Calculated properties

rev-vdW-DF2 predicts that CH3CH(CH3)NC(CH2)NC(CH3)CH3 on Al/Cu-terminated η2-CuAl(001) (axis setting b < c < a) has a net Bader charge of the adsorbate of -2.00 e, a ΔWF on adsorption, 1.48 nm² per adsorbate of -0.20 eV and a highest adsorbate normal-mode frequency (harmonic approximation) of 3075 cm-1.

PBEsol on HSE06 geometries predicts that Mn on Ga's site next to a vacancy of N in wurtzite GaN in P63mc (charge -1, spin 2, about C1 symmetry, nucleus: N with 4 Ga at 1.94 to 1.95 Å, 4.31 Å from the atom with the most spin) (remark: may be spin-contaminated) has an isotropic ¹⁴N hfcc of -2.16 MHz, a nitrogen-14 anisotropic hyperfine parameter (A∥ − a)/2 of -0.13 MHz, a ¹⁴N nuclear quadrupole coupling constant of 0.25 MHz and a N↑ − N↓ in the atom's Voronoi cell of -0.019 electrons.

HSE06 on r2SCAN geometries gives an O atom (bonded to 1 Ga and 3 Zn; 3.84 Å from the defect) at an O vacancy holding two H (charge 0; as two H on metals; the missing O was bonded to 4 Zn; nearest metals Zn at 1.8 Å, Zn at 2.1 Å, Zn at 2.4 Å, Zn at 2.8 Å and Ga at 3.4 Å) in amorphous In-Ga-Zn oxide (In:Ga:Zn = 1:3:6) (remark: such values missed their lab check; a learned potential made the glass) a C_Q (e²qQ/h) of ¹⁷O of 3.12 MHz.

rev-vdW-DF2 predicts that an ordered monolayer of the alkyne C20H38 (R-C≡CH → RCC* + ½ H2, R = octadecyl) on clean NiAl(110) (surface density 4.33 molecules per nm², 1 in each cell) (remark: this kind of calculation missed its lab check) has a d_SAM (top uncoated-surface atom to top adsorbate atom, excl. H) of 20.0 Å.

r²SCAN predicts that Cu (fcc) sigma-7 (321)[-111] symmetric tilt grain boundary with Ru solute (one segregated atom for every 0.96 nm² of boundary) (remark: this method missed its lab check) has a segregation energy at the most stable site, relative to a substitutional site in bulk Cu (negative = favorable segregation) of -0.15 eV.

HSE06 on r2SCAN geometries predicts that an O atom (bonded to 2 Ga and 1 Zn; 3.80 Å from the defect) at interstitial H (charge -1; as a hydroxyl; nearest metals Zn at 2.4 Å, Ga at 2.5 Å, In at 2.6 Å, Zn at 2.7 Å and Zn at 2.7 Å) in amorphous phase of In-Ga-Zn-O with 1:4:1 cation stoichiometry (remark: such values missed their lab check; a learned potential made the glass; it may ionize in a larger cell; metals trap two of the electrons, and in HSE06 such forms are almost never as stable as charge +1) has a C_Q (e²qQ/h) of ¹⁷O of 4.68 MHz.

RPBE//rev-vdW-DF2 gives the decomposition of chemisorbed or physisorbed CH2C(CH)NCCHN to surface-bound CH2C(C)NCCHN and H on Co/Si-terminated CoSi2(110) (remark: not checked against measurements) a reaction energy with each species adsorbed separately of 1.13 eV.

r²SCAN gives vacancy-mediated migration of tungsten in MoC (molybdenum carbide) in P-6m2, No. 187 (Mo-site substitutional–vacancy pair, vacancy also on the Mo site) (remark: not checked against measurements) an Eb(solute–vacancy), with Eb > 0 for attraction of 0.00 eV.

RPBE//rev-vdW-DF2 predicts that *HCOOH → *CHOH + *O on CH2CHCH2*-precovered Mo(110), 2.7 CH2CHCH2* nm⁻² (simulation cell of 1.12 nm² in the surface plane) (remark: not checked against measurements; an adsorbed state may be short-lived) has a reaction energy with each species adsorbed separately of -1.24 eV.

optB86b-vdW predicts that In2S3 bilayer (α-In2Se3 type) with the upper layer fourfold side up on the lower layer fourfold side down, sliding from AbBcA BaCcB to AbBcA CbAaC (anion sites in capitals, lowest plane first, at a biaxial strain of -2%) (remark: not checked against measurements; a layer's own planes slip at some shifts, so it may keep its form only by symmetry; this method probably binds layers somewhat too strongly; a change to the β form may be easier than sliding) has a sliding energy barrier of 19.29 meV per unit cell and a barrier height per unit area along the sliding path of 1.538 meV/Å².

LAK on r2SCAN geometries gives an O atom (bonded to 2 Ga and 2 Zn at 1.85 to 2.19 Å) in amorphous In-Ga-Zn oxide (In:Ga:Zn = 2:3:1) (defect-free, quenched sample 4) (remark: such values missed their lab check; a learned potential made the glass) a C_Q (e²qQ/h) of ¹⁷O of -2.01 MHz.

rev-vdW-DF2 predicts that IrO(EtCp) adsorbed on Ir(100) (remark: an adsorbate's ring lies on the surface, and has nearly left its metal) has a shortest bond from adsorbate Ir to surface Ir of 2.51 Å, a closest C(ads)–Ir(surf) contact of 2.12 Å, a max. C-C bond length (adsorbate) of 1.52 Å, a r(Ir–C) within the adsorbate of 2.11 Å and a r(Ir–O) within the adsorbate of 1.74 Å.

PBEsol on rescaled r2SCAN geometries gives a free-standing 3.06 nm thick (11-20) film of WC in P-6m2 (21 atomic layers) (remark: not checked against measurements) an E − E_bulk per atom at 0 K of 0.176 eV atom⁻¹ and a surface excess energy based on nominal area at 0 K of 4.17 J/m².

r2SCAN+rVV10 gives polar orthorhombic ZrO2 (space group 29) with cation-site Zn at 3.12% and compensating O vacancies on 1.56% of the O sublattice (biaxially strained (+2%) (001) film, single Zr31ZnO63 SQS, coherent polarization reversal by exchange of the polar and nonpolar spacer layers) an average relative displacement of anions and cations on polarization reversal of 0.484 Å and a path-averaged dynamical charge of the anion of -1.89 e.

GGA-PBEsol gives interstitial He at the dislocation whose line lies at 60° to its 1/2⟨110⟩ Burgers vector in Pt in Fm-3m, No. 225 (1/2⟨110⟩(111) slip system, dislocation line along ⟨110⟩, one defect every 8.3 Å along the dislocation) a dNN(He) at the dislocation core of 2.05 Å, a q_Löwdin(He) at the dislocation core of 0.05 e, a separation between the most favourable binding site and the centre of the dislocation core of 2.5 Å and an excess Voronoi cell volume at its preferred segregation site in the solute-free core of 4.7 %.

r2SCAN on HSE06 geometries predicts that the Li(Zn)–F(i) complex in InGaZnO4 (indium gallium zinc oxide) in P2/m, No. 10 (S = 1/2 center in charge state -1, symmetry close to C1, host with ordered rows of Ga and Zn) has a net spin magnetization summed over all F sites of 0.07 electrons, a net spin magnetization summed over all Ga sites of -0.01 electrons, a net spin magnetization summed over all In sites of 0.00 electrons, a net spin magnetization summed over all Li sites of 0.00 electrons, a net spin magnetization summed over all O sites of 0.92 electrons and a net spin magnetization summed over all Zn sites of 0.02 electrons.

r2SCAN + T-matrix and Boltzmann transport gives Ca(C) in diamond (C) (neutral, defect concentration 1 × 10²⁰ cm⁻³) (remark: this method missed its lab check; rough, as its electronic state depends on the k-points; sensitive to a small gap between the defect's levels) a lattice thermal conductivity κL at 200 K of 881 W/(m·K), a lattice thermal conductivity κL at 400 K of 410 W/(m·K) and a lattice thermal conductivity κL at 600 K of 356 W/(m·K).

rev-vdW-DF2 predicts that the band of the Si-O stretch of OH bonded to Si (mixed with the motion of the slab's own bonds; bend of OH bonded to Si; 5 modes per cell) at the reacting site before the step O-Ru(C5H5)(CO)2* + H2O → O-Ru(OH)(CO)2* + CpH (earlier: RuCpEt(CO)2 binds at O-H and loses Et as C2H6) on hydroxylated α-cristobalite SiO2(101) (single silanols, 4.9 OH/nm²) (lateral cell size 1.6 nm²) (remark: such values missed their lab check in r2SCAN+rVV10) has an intensity-weighted band center in the harmonic approximation of 886 cm-1.

RPBE on r2SCAN geometries gives vacancy-mediated migration of copper in IrSi (iridium silicide) in Pnma, No. 62 (replacing iridium, paired with an iridium vacancy, b the shortest and c the longest axis) (remark: not checked against measurements) an Eb(solute–vacancy), with Eb > 0 for attraction of 0.03 eV.

r²SCAN predicts that decohesion between adjacent (0001) planes in MoSi2 (molybdenum silicide) in P6222, No. 180 (C40 type) (remark: this method missed its lab check; treated as a metal, though r2SCAN gives it a small gap; leaves out plastic flow and lattice trapping) has a critical mode-I stress intensity factor from the Griffith criterion of 1.31 MPa m^0.5.

HSE gives Nb(Mg) in MgO (magnesium oxide) (spin-polarized, total moment 2 μB at charge state +1 and 3 μB at charge state 0) (remark: such energies were too low in their lab check) a vertical emission energy for radiative electron capture at charge state +1 of 0.62 eV, a vertical photoionisation energy for electron release from charge state 0 of 3.11 eV, a vertical luminescence energy for valence-band hole capture, initial defect charge 0 of 3.43 eV and a vertical optical ionization energy, hole to the valence band, initial charge state +1 of 5.92 eV.

r2SCAN on r2SCAN+rVV10 geometries gives the reaction S-S + H2O → S-OH + H-S of one molecule with one S-S bond in GeS2 with an amorphous structure (minimum over the sampled bonds of this type) (remark: barely checked against measurements; a learned potential made the glass; probably about 0.2 eV too low, to judge by coupled cluster on molecules) an ETS (vs. free gas + empty glass) of 1.85 eV.

PBEsol with spin-orbit coupling gives Ga2S2Se quintuple layer of α-In2Se3 type (Se-Ga-S-Ga-S from the top) (reversed form, fourfold metal above, in the cell of the polar form with fourfold metal below) (remark: not checked against measurements) a calculated band gap of 1.87 eV.

LAK ΔSCF on r2SCAN geometries predicts that an In atom (with a share of the trapped electrons; neighbours O at 2.16, 2.26, 2.26 and 2.37 Å; H at 2.21 Å; nearest metal In at 2.77 Å; 1.86 Å from the defect) at an O vacancy holding one H (charge -1; as H on metal; the missing O was bonded to 4 In; nearest metals In at 1.9 Å, In at 2.0 Å, In at 2.3 Å, In at 2.9 Å and Zn at 3.7 Å) in amorphous InZnO_x (In/Zn = 5/1) (remark: not checked against measurements; a learned potential made the glass; it may ionize in a larger cell; metals trap two of the electrons, and in HSE06 such forms are almost never as stable as charge +1; without the cell's charged background, about 0.2 eV higher per unit of positive charge) has an In 3d BE shift vs. mean In BE of the defect-free film of -0.24 eV.

r²SCAN gives an O atom (bonded to 2 Ga and 1 Zn; 3.32 Å from the defect) at interstitial H (charge -1; as H on metal; nearest metals Ga at 1.6 Å, Zn at 1.8 Å, Ga at 3.0 Å, Ga at 3.1 Å and Ga at 3.2 Å) in amorphous GaZnO_x (Ga/Zn = 2/1) (remark: such values missed their lab check; a learned potential made the glass; usually not the lowest form at this charge; includes a lasting rearrangement of the glass) a C_Q (e²qQ/h) of ¹⁷O of 4.57 MHz and an electric-field-gradient (EFG) asymmetry η of 0.69.

RPBE//r2SCAN+rVV10 gives the removal of one surface atom as Rh(g) on S-adsorbed Rh(111) (θ = 1.3 S/nm², initially adsorbate-free surface) (lateral cell area of 0.75 nm²) (remark: not checked against measurements; an upper bound; its electronic state is in doubt; r2SCAN+rVV10's magnetism here may be an artefact) a lowest-energy removal cost among the sites examined, any ligands taken off the surface of 6.51 eV.

ωB97M-V//ωB97X-D3(BJ) predicts that the gas-phase conversion of Rh(CH2CHCH2)3 to Rh(CH2CHCH2)2(CH3CH2O) via protonolysis by CH3CH2OH with release of CH3CHCH2 has an Eckart tunnelling factor κ at 100 °C for the highest TS of 1, an Eckart tunnelling factor κ at 200 °C for the highest TS of 1, an Eckart tunnelling factor κ at 300 °C for the highest TS of 1 and an Eckart tunnelling factor κ at 400 °C for the highest TS of 1.

r2SCAN+rVV10 predicts that the removal of one surface atom as H2O(g) on pristine monoclinic WO3(001) slab after adding 1.8 HCl per nm² as adsorbate (lateral cell area of 1.08 nm²) (remark: not checked against measurements; an upper bound) has a lowest-energy removal cost among the sites examined, any ligands taken off the surface of 1.42 eV.

CCSD(T)//ωB97X-D3(BJ) gives the gas-phase reaction e + PtBr2(CO)2 → CO⁺ + PtBr2(CO) + 2e (remark: not checked against measurements) a 0 K thermochemical limit for the reaction of 15.69 eV.

optB88-vdW//rev-vdW-DF2 predicts that H2 on Al/Sc-terminated Al3Sc(111) with 8.6 preadsorbed CH3 per nm² (simulation cell of 1.16 nm² in the surface plane) (remark: the same calculation in rev-vdW-DF2 missed its lab check on clean surfaces; it binds differently on the clean surface) has a weakening of adsorption relative to the clean surface (positive if weaker) of 0.18 eV.

r2SCAN+rVV10+SOC gives oxygen adatom on a single layer of SnO in vacuum, with no substrate (remark: at one charge the adatom has sunk in, nearly as a split interstitial; one charge is never the lowest in HSE06 (negative U); such values missed their lab check) a transition level ε(-/2-) measured from the VBM of 2.17 eV, a transition level ε(-/2-) measured down from the CBM of 1.24 eV and a vacuum-referenced (-1/-2) charge transition level of -3.70 eV.

r2SCAN ΔSCF on r2SCAN+rVV10 geometries gives an F atom (bonded to 3 La of the surface) of reacted SF6 (split into F4S (on La) and 2 × F (on La)) on clean h-La2O3(0001) surface (surface coverage 0.83 nm⁻²) (remark: not checked against measurements; other products may be lower) a F 1s binding-energy shift excluding final-state relaxation, relative to F bound to S in gaseous SF6 of -4.31 eV.